| Compound | Symmetry | Theory | Remark | Harmonic mean of the directional hole effective masses [m0] |
|---|---|---|---|---|
| AlNaS2 | P-3m1, No. 164 | TASK | doubtful | 0.984 |